Calculated properties

Task: estimate the DFT (LDA) result for Pb3MgS2Se2 in R-3m, No. 166 (remark: doubtful: the gap is so narrow that the bands may be crossed or inverted).
Answer: calculated smallest direct gap 0.510 eV

Task: estimate the GW (G₀W₀@r2SCAN) result for CdRb2GeSe4 in I-4, No. 82 (+3% [100]/[001] shear strain).
Answer: calculated smallest direct gap 3.000 eV